Simulation summary

formula & system & functional & remark & result \\
\hline
clean TiN (100) facet & reaction Mo(CO)6 → Mo(CO)5* + CO* at a full inhibitor layer of pivalic acid (bound by tBuCOOH → C5H9O2* + ½ H2; 3.9 per nm²), less one molecule per cell,, 1.78 nm² cell, gas at 10 Pa & transition-state theory on rev-vdW-DF2//r2SCAN+rVV10 & not checked against measurements; its electronic state is in doubt; with estimated vibrations & Arrhenius activation energy of the reaction from the adsorbed state at 250 °C 2.98 eV; log10 of the surface reaction rate constant relative to the adsorbed state, k in s⁻¹, T = 250 °C -18.1; log10 k_r (reverse reaction, k_r in s⁻¹) at 250 °C -8.9 \\
bare Cu(111) & reaction NiCp2 → C10H9Ni* + H* (by C-H scission; NiCp2 = bis(cyclopentadienyl)nickel) at a full inhibitor layer of aniline (bound by aniline → C6H6N* + ½ H2; 5.4 per nm²), 1.48 nm² cell, gas at 10 Pa & transition-state theory on optB88-vdW//r2SCAN+rVV10 & not checked against measurements; a surface atom is drawn up, over an unknown barrier; from a constrained structure, not a true saddle; its electronic state is in doubt; with estimated vibrations & Arrhenius activation energy of the reaction from the adsorbed state at 250 °C 2.81 eV; log10 of the surface reaction rate constant relative to the adsorbed state, k in s⁻¹, T = 250 °C -13.9; log10 of the reactive uptake coefficient at 250 °C -26.5 \\
bare amorphous HfO2 surface & reaction [C4H9S]* + Ru(tmm)(CO)3 → [C4H9S]Ru(tmm)(CO)2* + CO (Ru(tmm)(CO)3 = tricarbonyl(trimethylenemethane)ruthenium) at a full inhibitor layer of butanethiol (bound by BuSH → C4H9S* + H*; 0.8 per nm²), 1.19 nm² cell, gas at 10 Pa & transition-state theory on rev-vdW-DF2//r2SCAN+rVV10 & not checked against measurements; an unconfirmed saddle; one patch of a glass that a learned potential made; with estimated vibrations & Arrhenius activation energy of the reaction from the adsorbed state at 250 °C 1.72 eV; log10 of the surface reaction rate constant relative to the adsorbed state, k in s⁻¹, T = 250 °C -3.5; log10 k_r (reverse reaction, k_r in s⁻¹) at 250 °C 4.2; log10 of the reactive uptake coefficient at 250 °C -12.1 \\
amorphous SiO2 with 4.1 OH per 100 Å² of surface & reaction O-H* + Mn(iPr-amd)2 → O-Mn(iPr-amd)* + HiPr-amd (Mn(iPr-amd)2 = bis(N,N'-diisopropylacetamidinato)manganese) at a full inhibitor layer of (dimethylamino)trimethylsilane (bound by SiMe3(NMe2) + H* → SiC3H9* + C2H7N; 2.8 per nm²), 1.45 nm² cell, gas at 10 Pa & transition-state theory on rev-vdW-DF2//r2SCAN+rVV10 & not checked against measurements; a higher saddle may lie on the way; one patch of a glass that a learned potential made; the slab has a lower form; with estimated vibrations & Arrhenius activation energy of the reaction from the adsorbed state at 250 °C 3.33 eV; log10 of the surface reaction rate constant relative to the adsorbed state, k in s⁻¹, T = 250 °C -22.8; log10 k_r (reverse reaction, k_r in s⁻¹) at 250 °C 0.3; log10 of the reactive uptake coefficient at 250 °C -36.5 \\
amorphous Al2O3 with 7.2 OH per 100 Å² of surface & reaction [C2H5S2]* + MoCl5 → Cl* + [C2H5S2]MoCl4 at a full inhibitor layer of 1,2-ethanedithiol (bound by ethanedithiol + OH* → C2H5S2* + H2O; 2.7 per nm²), 1.11 nm² cell, gas at 10 Pa & transition-state theory on optB88-vdW//r2SCAN+rVV10 & not checked against measurements; an unconfirmed saddle; one patch of a glass that a learned potential made; the slab has a lower form; with estimated vibrations & Arrhenius activation energy of the reaction from the adsorbed state at 400 °C 0.27 eV; log10 of the surface reaction rate constant relative to the adsorbed state, k in s⁻¹, T = 400 °C 11.1; log10 k_r (reverse reaction, k_r in s⁻¹) at 400 °C 8.3; log10 of the reactive uptake coefficient at 400 °C 0.0 \\
W (110), bare & reaction LaCp3 → C15H14La* + H* (by C-H scission; LaCp3 = tris(cyclopentadienyl)lanthanum) at a full inhibitor layer of butanethiol (bound by BuSH → C4H9S* + ½ H2; 6.1 per nm²), 1.48 nm² cell, gas at 10 Pa & transition-state theory on r2SCAN+rVV10 & not checked against measurements; from a constrained structure, not a true saddle; the inhibitors move aside, over an unknown barrier; with estimated vibrations & Arrhenius activation energy of the reaction from the adsorbed state at 250 °C 7.09 eV; log10 of the forward prefactor in s⁻¹ at 250 °C, with the adsorbed state as the initial state 11.0; log10 of the surface reaction rate constant relative to the adsorbed state, k in s⁻¹, T = 250 °C -57.2; log10 of the reactive uptake coefficient at 250 °C -69.9 \\
bare Ru(0001) & reaction Cu(dmap)2 → C10H23CuN2O2* + H* (by C-H scission; Cu(dmap)2 = bis(1-dimethylamino-2-propoxo)copper), 1.57 nm² cell, gas at 10 Pa & transition-state theory on r2SCAN+rVV10 & this method missed its lab check on sticking probabilities; other bonds change too; the adsorbed molecule has a nearly broken bond & Arrhenius activation energy of the reaction from the adsorbed state at 250 °C 0.56 eV; log10 of the forward prefactor in s⁻¹ at 250 °C, with the adsorbed state as the initial state 12.5; log10 of the surface reaction rate constant relative to the adsorbed state, k in s⁻¹, T = 250 °C 7.1 \\
Co(0001) with 1 ML of H in fcc hollow sites & reaction Ru(tmm)(CO)3 → C7H5O3Ru* + H* (by C-H scission; Ru(tmm)(CO)3 = tricarbonyl(trimethylenemethane)ruthenium), 0.84 nm² cell, gas at 10 Pa & transition-state theory on r2SCAN+rVV10 & this method missed its lab check on sticking probabilities; another reaction may be faster; with estimated vibrations & Arrhenius activation energy of the reaction from the adsorbed state at 250 °C 2.16 eV; log10 of the forward prefactor in s⁻¹ at 250 °C, with the adsorbed state as the initial state 11.1; log10 of the surface reaction rate constant relative to the adsorbed state, k in s⁻¹, T = 250 °C -9.7; log10 k_r (reverse reaction, k_r in s⁻¹) at 250 °C 8.7; log10 of the reactive uptake coefficient at 250 °C -22.6 \\